With r2SCAN+rVV10 with HSE06 band edges, we obtain for an O self-interstitial (O_{i}) in tellurite (O2Te) (remark: further charges may be stable) a transition level ε(0/2-) measured from the VBM of 1.91 eV and a transition level ε(0/2-) measured down from the CBM of 1.39 eV. Calculations on 4H-SrMnO3 [P63/mmc] with r2SCAN+U yield a NN Mn–O separation of 1.88 angstrom and a NN Sr–O separation of 2.72 angstrom. With r2SCAN+U, we obtain for the (110) surface of NiO5Ti2 [Cmcm] (2 O termination above O) an average surface stress (f_xx + f_yy)/2 (positive in tension) of 1.5 N/m. Calculations on the (101) surface of ordered Ba0.5Sr0.5TiO3 [P4/mmm] (half a plane of SrO termination above TiO2, from the bulk band edges) with HSE06 yield an EA of 2.90 eV.